Calculated properties

Compound & Symmetry & Case & Theory & Remark & Result \\
\hline
MnHfF6 & R-3 & (10-10) surface, 6.7 Å film & HISS & - & EA 2.68 eV \\
ordered Ba0.75Ca0.25Te & Cmmm & neutral oxygen interstitial defect, 32-atom cell, from the pure elements & HSE06 & doubtful: it includes the strain energy of another functional's geometry & defect formation energy -1.14 eV \\
Ba2PN3 & P-1 & (001) facet, 12.5 Å film & HSE06 & - & EA 0.93 eV \\
Pd2AuTe6 & P-31m & (11-20) facet, 14.2 Å film & HSE06 & - & density of states within about 0.2 eV of the Fermi energy 0.278 states/eV per atom \\